Simulation summary

DFT (r2SCAN) predicts that La3CuO5 (P21/c) has a mass density of 5.55 g/cm3, an energy above the lowest-energy combination of other phases of 11 meV/atom and a cohesive energy of the solid of 6.48 eV per atom.
r2SCAN+rVV10 predicts that ZrWSe4 (P312) has a cell volume per atom of 24.1 Å^3/atom.
DFT (r2SCAN) predicts that Zr2Mn3Ge (P63/mmc) has a mass density of 6.92 g/cm3, an energy above the lowest-energy combination of other phases of 63 meV/atom, a cohesive energy of the solid of 4.54 eV per atom and a N(EF) of 0.55 per eV per atom.
DFT (r2SCAN) gives Nb3MnC (P4/nmm) a cell volume per atom of 14.8 Å^3/atom.
r2SCAN+U predicts that Fe9F29 (P6_3/m) has a magnetic moment of 0.13 μB per atom.
r2SCAN+rVV10 predicts that SbAsSe3 (P31) has a shear modulus of elasticity of 12 GPa and a modulus of elasticity of 29 GPa.
DFT (r2SCAN) predicts that MnIr2B (P-6m2) has a mass density of 15.00 g/cm3, an energy above the lowest-energy combination of other phases of 76 meV/atom, a cohesive energy of the solid of 6.23 eV per atom and a N(EF) of 0.29 per eV per atom.
r2SCAN+U gives NaBaFe3O6 (Ia-3) a calculated band gap of 2.38 eV.